Computed values

1. alpha-GeTe (No. 160), uniaxially strained by +3% along [11-20], zero transverse strain: WC elastic strain energy 6.982 meV/atom, applied uniaxial stress (σ > 0 for tension) 2.934 GPa
2. ordered Cd0.8Hg0.2Se0.2Te0.8 (No. 82), -2.4% axial strain in the [110] direction: PET-MAD-S 1.6 (machine-learned potential) elastic strain energy 1.654 meV/atom, applied uniaxial stress (σ > 0 for tension) -0.665 GPa
3. Li2O (Fm-3m), +1.6% uniaxial strain along [110]: PBEsol+D3 elastic strain energy 0.991 meV/atom, applied uniaxial stress (σ > 0 for tension) 2.492 GPa
4. TaNO (C2/m), -3% uniaxial strain along [001]: r2SCAN meta-GGA elastic strain energy 11.27 meV/atom, applied uniaxial stress (σ > 0 for tension) -8.612 GPa
5. BaZnO2 (No. 63), (010) in-plane biaxial strain of +2%: PET-OMAD-S+D3(BJ) (machine-learned potential) elastic strain energy 6.011 meV/atom, direction-averaged in-plane stress σip (positive for tension) 3.120 GPa
6. Ni3SnN (No. 221), (111) in-plane biaxial strain of -1.5%: HISS (remark: doubtful: the k-mesh, or the interpolation on it, may be too coarse) elastic strain energy -3.415 meV/atom, direction-averaged in-plane stress σip (positive for tension) -0.104 GPa
7. ZnTe (F-43m), +3% shear strain between [001] and [110]: SCAN+rVV10 elastic strain energy 2.397 meV/atom, shear component of the stress tensor 0.920 GPa
8. MgInBr2Cl (No. 123), +2% axial strain in the [110] direction: DFT (PBEsol) elastic strain energy 1.189 meV/atom, applied uniaxial stress (σ > 0 for tension) 0.733 GPa
9. AgZnVO4 (I-4), -0.8% biaxial strain in the (100) plane: SevenNet-0 (machine-learned potential) elastic strain energy 0.371 meV/atom, direction-averaged in-plane stress σip (positive for tension) -0.459 GPa
10. ordered Ga0.25Al0.75N (No. 166), -0.75% axial strain in the [1-100] direction: PET-OMat-S (machine-learned potential) elastic strain energy 0.704 meV/atom, applied uniaxial stress (σ > 0 for tension) -3.476 GPa
11. wurtzite ZnSe (No. 186), under +5.4% shear between [11-20] and [1-100]: DFT (PBEsol) elastic strain energy 5.567 meV/atom, shear component of the stress tensor 1.473 GPa
12. TiGeO4 (No. 119), (001) in-plane biaxial strain of +2%: DFT-LDA elastic strain energy 7.908 meV/atom, direction-averaged in-plane stress σip (positive for tension) 5.589 GPa
13. B5N3PAs (Imm2), +2.25% shear strain between [001] and [100]: DFT (PBEsol) elastic strain energy 3.176 meV/atom, shear component of the stress tensor 5.483 GPa
14. Pb2CdI6 (No. 162), (0001) in-plane biaxial strain of -2.25%: DFT-LDA elastic strain energy 4.601 meV/atom, direction-averaged in-plane stress σip (positive for tension) -0.891 GPa
15. Cu (No. 225), (110) in-plane biaxial strain of +0.5%: PET-OMat-S (machine-learned potential) elastic strain energy 0.444 meV/atom, direction-averaged in-plane stress σip (positive for tension) 1.204 GPa
16. In2AlN3 (P3m1), -1.5% uniaxial strain along [0001]: SevenNet-0+D3(BJ) (machine-learned potential) elastic strain energy 2.566 meV/atom, applied uniaxial stress (σ > 0 for tension) -3.910 GPa
17. Li2Nb2Se3S (P3m1), +1.5% uniaxial strain along [11-20]: r2SCAN meta-GGA elastic strain energy 1.834 meV/atom, applied uniaxial stress (σ > 0 for tension) 2.192 GPa
18. ordered In0.6Al0.4P0.2Sb0.8 (No. 160), (0001) in-plane biaxial strain of +1%: optB88-vdW elastic strain energy 1.907 meV/atom, direction-averaged in-plane stress σip (positive for tension) 0.915 GPa
19. ordered Cs0.5Na0.5MgSb0.25As0.75 (No. 107), (001) in-plane biaxial strain of -3.6%: WC elastic strain energy 15.44 meV/atom, direction-averaged in-plane stress σip (positive for tension) -2.433 GPa
20. GaAl2P2As (No. 119), (001) in-plane biaxial strain of +1.5%: PET-OMAD-S (machine-learned potential) elastic strain energy 3.207 meV/atom, direction-averaged in-plane stress σip (positive for tension) 1.599 GPa
21. 4H-ZnS, +0.5% axial strain in the [0001] direction: r2SCAN meta-GGA elastic strain energy 0.133 meV/atom, applied uniaxial stress (σ > 0 for tension) 0.611 GPa
22. Hg4ZnS5 (I-4m2), +0.5% uniaxial strain along [100]: vdW-DF-cx elastic strain energy 0.076 meV/atom, applied uniaxial stress (σ > 0 for tension) 0.202 GPa
23. ZrS3 (P21/m), -2% uniaxial strain along [100]: r2SCAN+D3(BJ) elastic strain energy 2.960 meV/atom, applied uniaxial stress (σ > 0 for tension) -2.348 GPa
24. ZrAuIn (No. 216), (111)-plane biaxial strain: -2.25%, cell clamped out of plane: DFT-LDA elastic strain energy 23.58 meV/atom, direction-averaged in-plane stress σip (positive for tension) -7.769 GPa